Computed values

[rev-vdW-DF2] the reaction HCOOH* → COOH* + H* on Rh(111) precovered with 1.9 (Cp) per nm², 1.57 nm² cell (remark: this method missed its lab check on clean surfaces' barriers): activation barrier for the back reaction starting from separately adsorbed products = 1.14 eV
[LC-ωPBE + transition-state theory with a kT/h prefactor] dangling bond on a Ge atom back-bonded to two Ge and one Si, near the interface between SiO2 and unstrained Si0.25Ge0.75(001), 0.5 Å into the Si0.25Ge0.75 from interface 2, total charge 0, reaction: Ge• + HF → Ge-F + H (remark: one path at one site in one model; a route with other bond changes is lower; not checked against measurements): log10 of the zero-point-energy-corrected forward reaction frequency in Hz (s⁻¹) at 125 °C = -10.8, log10 of the zero-point-energy-corrected forward reaction frequency in Hz (s⁻¹) at 400 °C = -0.9, log10 of the ZPE-corrected reverse rate constant in s⁻¹ at 125 °C = 2.5, log10 of the ZPE-corrected reverse rate constant in s⁻¹ at 400 °C = 7.0
[PBEsol on HSE06 geometries] baddeleyite (zirconium(IV) oxide), F–Sc complex (F(O)–Sc(Zr)), charge +1, spin 1/2, on the O site with 3 Zr at a mean 2.09 Å, about C1 symmetry, nucleus: O with 3 Zr at 2.04 to 2.22 Å, 2.69 Å from the atom with the most spin: Fermi contact hyperfine coupling a_iso of ¹⁷O = -7.24 MHz, anisotropic part b of the ¹⁷O hyperfine interaction (A∥ = a_iso + 2b) = -14.3 MHz, ¹⁷O quadrupolar coupling constant CQ = -1.69 MHz, integrated spin magnetization in the atom's Voronoi volume = 0.092 electrons
[DFT (r2SCAN)] zinc blende Al0.75Sc0.25N with Ca on 8.33% of the cation sites and Ti on 8.33% of the cation sites, stress-free, one quasi-random Al28Sc12Ti4Ca4N48 cell (remark: not checked against measurements): a-axis lattice parameter = 4.585 Å
[DFT (r2SCAN)] zinc monosulfide (space group No. 186), wurtzite phase, under uniaxial tensile stress in the [10-10] direction (remark: on a k-mesh that may miss the band edges): theoretical band gap at 0% tensile strain = 2.76 eV, theoretical band gap at 1% tensile strain = 2.72 eV, theoretical band gap at 2.5% tensile strain = 2.66 eV, theoretical band gap at 5% tensile strain = 2.53 eV, theoretical band gap at 7.5% tensile strain = 2.39 eV, theoretical band gap at 10% tensile strain = 2.23 eV
[r2SCAN-D4//ωB97X-D3(BJ)] the reactant complex of the gas-phase protolysis RhCl3 + CH3SH → Rh(CH3S)Cl2 + HCl, singlet (remark: not checked against measurements; a ground state's spin is unsure): H_rel (298 K, separated reactants as zero) = -153.7 kJ mol⁻¹
[DFT (r2SCAN)] titanium trialuminide (space group No. 139), vacancy-mediated Nb diffusion, from substitutional Nb on the Al sublattice plus an Al vacancy, the most stable pair having Nb on an Ti site: Bader charge on Nb at the saddle point = -0.43 e, Nb magnetic moment at the saddle point = 0.03 μB, transition-state relaxation volume = -0.1 Å3, shortest Nb–Al separation in the transition-state geometry = 2.68 Å, shortest Nb–Ti separation in the transition-state geometry = 2.86 Å
[r2SCAN+rVV10] ZrSSe (S-Zr-Se from the bottom) on SnSe2 bilayer sliding from AbC AbC to AbC BcA stacking, registry given bottom first, anions in caps, strained to a shared lattice constant a (remark: not checked against measurements): in-plane lattice constant = 3.773 Å, biaxial strain ε applied to the SnSe2 layer = -1.11 %, biaxial mismatch strain in the ZrSSe (S-Zr-Se from the bottom) layer = 1.07 %, absolute value of the vacuum potential step across an isolated ZrSSe layer held at this lattice = 0.092 V, change in the electrostatic potential rise from the vacuum below to the vacuum above = 14.4 mV, switchable 2D sheet polarization (half the size of the change in dipole per area normal to the plane) = 0.064 pC/m
[HSE06 on r2SCAN geometries] amorphous Ga-Zn oxide (Ga:Zn = 1:5), O atom (bonded to 2 Ga and 1 Zn; 3.60 Å from the defect) at an O vacancy (charge 0; the missing O was bonded to 2 Ga and 1 Zn; nearest metals Ga at 1.6 Å, Ga at 1.8 Å, Zn at 2.5 Å, Zn at 3.0 Å and Zn at 3.4 Å) (remark: such values missed their lab check; a learned potential made the glass): electric quadrupole coupling constant C_Q of the O-17 nucleus = 5.42 MHz
[RPBE//rev-vdW-DF2] SiCl4 adsorbed on the mixed nickel/silicon-terminated (111) face of NiSi already covered with 2.6 PF3 species per square nanometer, supercell area of 1.16 nm² (remark: the same calculation in rev-vdW-DF2 missed its lab check on clean surfaces): adsorption energy E_ads (negative = bound) = 0.28 eV, ΔE_ads relative to the clean surface (positive = weaker adsorption) = 0.04 eV
[harmonic transition-state theory on optB88-vdW//rev-vdW-DF2] reaction SiFI3* → SiFI2* + I* on Si-terminated ZrSi2(021) (axes c < a < b) (remark: the same calculation in rev-vdW-DF2 missed its lab check on barriers; the saddle is mainly another motion than the bond's breaking): log10 of the forward rate constant in s⁻¹ at 200 °C = 12.1, log10 of the forward rate constant in s⁻¹ at 300 °C = 12.2, log10 of the forward rate constant in s⁻¹ at 400 °C = 12.2, log10(k_rev/s⁻¹) at 300 °C, per site at unit coverages = -1.9, log10 of the reactive sticking coefficient at 300 °C = 0.0
[r2SCAN+rVV10 on r2SCAN geometries] amorphous HfO2 with 6.7 OH per nm², then modified (added HCl: 5.0 per nm²), recoil ejection of HfCl2 from the surface, outward-normal kick to the whole HfCl2 group, 4 Hf-O and 1 Hf-Cl bonds to the surface, Hf 1.85 Å below the highest atom, 1.19 nm² cell, 0 K (remark: not checked against measurements; a learned potential made the glass): energy required to fully detach neutral HfCl2 without re-optimisation of either fragment = 16.49 eV
[rev-vdW-DF2] pristine tetragonal W2N (001), isostructural with β-Mo2N, ordered monolayer of the carboxylic acid C9H18O2 (R-COOH → RCOO* + ½ H2, R = octyl), molecules packed at 3.64 per nm², 2 to a cell (remark: this kind of calculation missed its lab check; such tilts were far too large): mean chain tilt from the substrate normal = 47 degrees
[LAK on r2SCAN geometries] indium gallium oxide (amorphous, 2 In per 1 Ga), O atom (bonded to 4 In; 2.22 Å from the defect) at an O vacancy (charge +2; the missing O was bonded to 2 In and 1 Ga; nearest metals Ga at 2.6 Å, In at 2.6 Å, In at 2.8 Å, In at 3.2 Å and In at 3.4 Å) (remark: such values missed their lab check; a learned potential made the glass; includes a lasting rearrangement of the glass): electric quadrupole coupling constant C_Q of the O-17 nucleus = 2.61 MHz
[RPBE] Ga dangling bond backed by two As atoms and one O atom near the Al2O3 interface with the cation-terminated (001) face of In0.5Ga0.5As, 0.5 Å into the In0.5Ga0.5As from interface 2, the lower cation-terminated (001) face of In0.5Ga0.5As against Al2O3, total charge 0, reaction: Ga• + HCl → Ga-Cl + H (remark: one path at one site in one model; the dangling bond's spin starts on another atom; not checked against measurements): reaction energy for infinitely separated reactants and products = 1.32 eV
[rev-vdW-DF2] cyclo[CCHCHCHCH] adsorbed on Al/Cu-terminated θ-CuAl2(101): shortest C–Al bond length between adsorbate and surface = 1.97 Å, shortest C–Cu bond length between adsorbate and surface = 2.19 Å, longest C–C bond in the adsorbed species = 1.49 Å, r_max(C–H), adsorbate-internal bonds = 1.10 Å
[hybrid DFT (HSE06)] N substituting for O near the a-SiO2/a-InGaZnO4 interface, a-SiO2 side, 0.3 Å from interface 1, local coordination 1 In + 1 Si + 1 Zn (remark: one site in one model; includes a wider rearrangement of the stack; not converged with the cell's size; an unsure charge correction; its depth differs with its charge; this method missed its lab check; includes rebonding): ΔQ (+5/+1) = 45.0 amu^½ Å
[HSE06 on r2SCAN+rVV10 geometries] layered hexagonal Al0.75Sc0.25N (layers constrained to be planar) co-doped with 8.33% Ti on the cation sublattice and 8.33% C on the anion sublattice, zero external stress, random alloy modelled by one Al32Sc12Ti4C4N44 SQS (remark: not checked against measurements): highest occupied level relative to that of the wurtzite phase, aligned at the anions = 0.93 eV, CBM offset from the wurtzite phase with alignment at the anions = -0.44 eV
[r2SCAN+rVV10] SiHCl3 + bare rutile TiO2(110) system, coverage 0.87 per nm², reacted: split into SiHCl2 (on O and Ti) and Cl (on Ti), 1 Si-Cl bond opened (remark: not checked against measurements; depends on the slab's thickness; other products may be lower): adsorption energy of the reacted state relative to the gas-phase molecule (negative if exothermic) = -2.07 eV
[hybrid DFT (HSE06)] alpha-quartz SiO2 (space group P3221), C on Si's site next to interstitial Li, charge 0, spin 1/2, about C1 symmetry, nucleus: Si with 4 O at 1.61 to 1.64 Å, 2.66 Å from the atom with the most spin (remark: the isotropic part lacks core polarization): smallest-magnitude principal value of the ²⁹Si hyperfine tensor = -9.96 MHz, intermediate-magnitude principal value of the ²⁹Si hyperfine tensor = -10.2 MHz, largest-magnitude principal value of the ²⁹Si hyperfine tensor = -15.7 MHz
[DFT-LDA] Ruddlesden-Popper-type Ba4Ti3O10, stress-free, space group Fmm2, the ideal Ruddlesden-Popper cell's axes a ≤ b (remark: the same calculation in r2SCAN+rVV10 missed its lab check; the cell is polar, so this may be a frozen ferroelectric's response): soft-mode wavenumber along a = 118 cm-1, soft-mode frequency along the b axis = 118 cm-1, soft-mode frequency along the c axis = 122 cm-1, relative contribution of the soft mode to the lattice dielectric constant along a = 0.59, fractional soft-mode contribution to ε_ion along b = 0.59, soft-mode fraction of the ionic dielectric tensor component ε_ion,cc = 0.14
[HSE06+D3(BJ)] V_O–N pair near the amorphous HfO2/1L MoS2 heterointerface, 1.1 angstroms inside the HfO2 (amorphous) from interface 1 (remark: one site in one model): M_tot (spin) for charge state +2 = 1 μB, d_min of the N atom (bond to S, q = +2) = 1.552 Å, IAO charge of the N atom, charge state +2 = -0.73 e, maximum on-site spin moment from Hirshfeld partitioning, on N, charge state +2 = 0.57 μB
[r2SCAN+rVV10] isolated Sb adatom at a close-packed step edge of Ni(100) (remark: this method missed its lab check on barriers): upper-terrace diffusion barrier (hopping) = 0.812 eV, activation energy for adatom hopping along the foot of the step = 0.475 eV, descent saddle-point energy for the hop mechanism, relative to the upper-edge adsorption site = 1.300 eV, Ehrlich–Schwöbel barrier via hopping (saddle-point energy at the step minus that on the terrace) = 0.634 eV, step-down diffusion barrier via atomic exchange, relative to the upper-edge site = 0.984 eV, EES (exchange), descent saddle relative to terrace saddle = 0.319 eV
[a mean-field microkinetic model on rev-vdW-DF2 (worse than guessing on published processes)] thermal Ir ALD on Ir(111) with [Ir(hfac)(CO)2] as precursor and HCOOH as co-reactant, doses: 10 Pa for 2 s then 100 Pa for 10 s, with 5 s purges, hfac: hexafluoroacetylacetonate (remark: this model missed its lab check; the model has no sink for the precursor's carbon, so any that stays limits growth; no growth of Ir, with solid C favoured; that may be false, as this functional puts deposition too far uphill): net Ir loading per cycle at T = 100 °C = 0.00 atoms/nm²
[DFT (r2SCAN)] indium gallium oxide (amorphous, 1 In per 5 Ga), O atom (bonded to 3 Ga; 2.75 Å from the defect) at an O vacancy holding one H (charge +1; as H on metal; the missing O was bonded to 1 In and 2 Ga; nearest metals Ga at 2.0 Å, In at 2.1 Å, Ga at 3.0 Å, Ga at 3.1 Å and Ga at 3.6 Å) (remark: such values missed their lab check; a learned potential made the glass): electric quadrupole coupling constant C_Q of the O-17 nucleus = 4.50 MHz, electric-field-gradient (EFG) asymmetry η = 0.62
[harmonic transition-state theory on rev-vdW-DF2] cyclo[C(CH2CH3)(SiI2)CHCHCHCH]* decomposition to adsorbed ethylcyclopentadienyl and SiI2* over Co/Si-terminated CoSi2(110) (remark: this method missed its lab check on barriers): log10 of the forward rate constant in s⁻¹ at 200 °C = 6.5, log10 of the forward rate constant in s⁻¹ at 300 °C = 8.0, log10 of the forward rate constant in s⁻¹ at 400 °C = 9.0
[r2SCAN+rVV10 on rev-vdW-DF2 geometries] β-Si3N4(0001) surface with 6.0 OH/nm² and 6.0 NH/nm², ordered monolayer of the aminosilane C11H19NSi (O-H* + R-SiMe2(NMe2) → O-SiMe2R* + HNMe2, R = benzyl), molecules packed at 2 per nm², 1 to a cell (remark: not checked against measurements; the uncoated surface has a lower, rebuilt form): average reaction energy per adsorbate (uncoated surface and gas as reference, negative = favourable) = -1.16 eV
[hybrid DFT (HSE06)] h-BN (space group P63/mmc), C on N's site, net spin 0 μB at charge +1 and 1 μB at charge 0 (remark: such energies were too low in their lab check): vertical optical emission energy, conduction band to defect, charge +1 before capture = 5.24 eV, vertical optical ionization energy, hole to the valence band, initial charge state +1 = 0.31 eV
[DFT (r2SCAN)] a-In–Ga–Zn–O with cation ratio In:Ga:Zn = 2:1:3, Zn atom (bonded to 4 O; 3.63 Å from the defect) at interstitial H (charge -1; as H on metal; nearest metals Zn at 1.7 Å, Zn at 1.7 Å, Zn at 2.5 Å, Zn at 2.7 Å and In at 3.0 Å) (remark: such values missed their lab check; a learned potential made the glass; usually not the lowest form at this charge; includes a lasting rearrangement of the glass): C_Q(⁶⁷Zn) = -12.4 MHz, electric-field-gradient (EFG) asymmetry η = 0.62
[ωB97M-V/SMD//B3LYP-D4 with 12 explicit outer waters and a learned potential's vibrations] aqueous conversion of [Ti(C4H3O5)(OH)3]²⁻ (octahedral, singlet, ligand bound by 1 alcohol O and 2 carboxyl O) to [Ti(C4H3O5)(OH)3(H2O)]²⁻ (octahedral, singlet, ligand bound by 1 alcohol O and 1 carboxyl O), balanced by liquid water; ligand, in any protonation state: L-malate (remark: not checked against measurements; unsure by about 10 kJ/mol): standard Gibbs energy change at 25 °C = 1.0 kJ mol⁻¹
[HSE06 ΔSCF on r2SCAN geometries] β-Ga2O3 (space group C2/m), Cl on O's site next to S on O's site, charge +1, on the O site with 3 Ga at 1.84 to 1.94 Å, atom: Ga with 4 O at 1.90 to 2.07 Å, 1 S at 2.29 Å and 1 Cl at 2.47 Å, 2.3 Å from the defect (remark: such values missed their lab check, which had only other elements): Ga 2p core-level shift relative to the same site in the perfect crystal = 0.71 eV, Ga 2p XPS chemical shift vs. the mean of all gallium sites in the defect-free crystal = 0.66 eV
[binary-encounter-Bethe (BEB) theory on G0W0 levels//ωB97X-D3(BJ)] gaseous HfHF, name: fluorohydridohafnium (remark: not checked against measurements; spin-contaminated): Maxwellian-averaged ionization rate coefficient at an electron temperature of 2 eV = 1e-15 m³/s, Maxwellian-averaged ionization rate coefficient at an electron temperature of 3 eV = 4.8e-15 m³/s, Maxwellian-averaged ionization rate coefficient at an electron temperature of 5 eV = 2e-14 m³/s, Maxwellian-averaged ionization rate coefficient at an electron temperature of 10 eV = 7.1e-14 m³/s